crystal  system  method  remark  equilibrium charge state for E_F = E_VBM of a-HfO₂ [e]  thermodynamically stable charge state for E_F at the a-HfO₂ CBM [e]
V_O near the a-HfO₂/a-SiO₂ interface, model 2  0.3 Å into the amorphous HfO2 from interface 1  HSE06  one site in one model; shallow levels aren't counted; a lower structure may be missing  2  0.00
oxygen vacancy near the a-HfO₂/a-Al₂O₃ interface  0.9 Å into the amorphous HfO2 from interface 1, at a site bonded to 1 Al + 2 Hf  HSE06  one site in one model; shallow levels aren't counted; the defect moves or rebonds away from this site; a lower structure may be missing  2  0.00